Calculations on AuHg₃ (space group #221) with GGA-PBEsol (remark: doubtful: the cell is unstable against strain in DFT) yield an elastic modulus C11 of 82.57 GPa, an elastic modulus C12 of 71.40 GPa and an elastic modulus C44 of -20.14 GPa.
Calculations on Ti₃FeSi₄ (space group #146) with PET-OMat-S (machine-learned potential) yield an elastic modulus C11 of 209.9 GPa, an elastic modulus C12 of 141.5 GPa, an elastic modulus C13 of 94.61 GPa, an elastic modulus C33 of 251.0 GPa and an elastic modulus C44 of 34.43 GPa.
Calculations on zinc-blende lead selenide with RPBE (remark: doubtful: the cell is unstable against strain in DFT) yield an elastic modulus C11 of 33.09 GPa, an elastic modulus C12 of 28.53 GPa and an elastic modulus C44 of -3.71 GPa.
Calculations on ordered NaTa₀.₅Nb₀.₅O₃ (space group #148) with MACE-MPA-0+D3(BJ) (machine-learned potential) yield an elastic modulus C11 of 264.3 GPa, an elastic modulus C12 of 84.56 GPa, an elastic modulus C13 of 87.12 GPa, an elastic modulus C33 of 235.1 GPa and an elastic modulus C44 of -0.15 GPa.
Calculations on ZrNbO₄ (space group #115) with MACE-MPA-0 (machine-learned potential) yield an elastic modulus C11 of 314.8 GPa, an elastic modulus C12 of 225.0 GPa, an elastic modulus C13 of 83.53 GPa, an elastic modulus C33 of 280.4 GPa and an elastic modulus C44 of -36.12 GPa.
With MACE-MPA-0 (machine-learned potential), we obtain for In₂AuSb (space group #216) an elastic modulus C11 of 55.43 GPa, an elastic modulus C12 of 56.89 GPa and an elastic modulus C44 of -13.13 GPa.
With PET-MAD-S 1.6 (machine-learned potential), we obtain for PbZnSeTe (space group #156) an elastic modulus C11 of 51.07 GPa, an elastic modulus C12 of 23.16 GPa, an elastic modulus C13 of 22.16 GPa, an elastic modulus C33 of 45.42 GPa and an elastic modulus C44 of -2.71 GPa.
With PET-OMat-S (machine-learned potential), we obtain for Al₂NTe (space group #166) an elastic modulus C11 of 105.2 GPa, an elastic modulus C12 of 117.9 GPa, an elastic modulus C13 of 58.55 GPa, an elastic modulus C33 of 164.8 GPa and an elastic modulus C44 of 40.00 GPa.
With PET-OMat-S (machine-learned potential), we obtain for TaMoN₂ (space group #166) (remark: doubtful: it relaxed to a cell whose proportions differ from the given one's by over 8%) an elastic modulus C11 of 372.3 GPa, an elastic modulus C12 of 347.0 GPa, an elastic modulus C13 of 238.5 GPa, an elastic modulus C33 of 329.2 GPa and an elastic modulus C44 of 157.4 GPa.
Calculations on ordered Hf₀.₅Ti₀.₅NF (space group #115) with GGA-PBEsol (remark: doubtful: the cell is unstable against strain in DFT) yield an elastic modulus C11 of 302.0 GPa, an elastic modulus C12 of 262.0 GPa, an elastic modulus C13 of 78.62 GPa, an elastic modulus C33 of 410.6 GPa and an elastic modulus C44 of -187.7 GPa.
With SevenNet-l3i5 (machine-learned potential), we obtain for TiCu (space group #166) an elastic modulus C11 of 127.2 GPa, an elastic modulus C12 of 102.7 GPa, an elastic modulus C13 of 84.10 GPa, an elastic modulus C33 of 145.8 GPa and an elastic modulus C44 of 33.19 GPa.
With SevenNet-0 (machine-learned potential), we obtain for CoAg2 (space group Fm-3m) an elastic modulus C11 of 88.46 GPa, an elastic modulus C12 of 89.51 GPa and an elastic modulus C44 of 11.76 GPa.
Calculations on KBiO₂ (space group #99) with PBE+D3(BJ) (remark: doubtful: the cell is unstable against strain in DFT) yield an elastic modulus C11 of 51.42 GPa, an elastic modulus C12 of 103.1 GPa, an elastic modulus C13 of 24.76 GPa, an elastic modulus C33 of 33.75 GPa and an elastic modulus C44 of 24.15 GPa.
With r²SCAN, we obtain for tetragonal lanthanum oxyfluoride (space group #129) (remark: doubtful: the cell is unstable against strain in DFT) an elastic modulus C11 of 143.7 GPa, an elastic modulus C12 of 26.04 GPa, an elastic modulus C13 of 71.84 GPa, an elastic modulus C33 of 175.9 GPa and an elastic modulus C44 of 0.06 GPa.
With SevenNet-0 (machine-learned potential), we obtain for NdRuO3 (space group Pm-3m) an elastic modulus C11 of 249.8 GPa, an elastic modulus C12 of 131.7 GPa and an elastic modulus C44 of -6.69 GPa.
Calculations on NbTa (space group P4/mmm) with GGA-PBE (remark: doubtful: the cell is unstable against strain in DFT) yield an elastic modulus C11 of 256.0 GPa, an elastic modulus C12 of 159.8 GPa, an elastic modulus C13 of 122.1 GPa, an elastic modulus C33 of 283.4 GPa and an elastic modulus C44 of 31.29 GPa.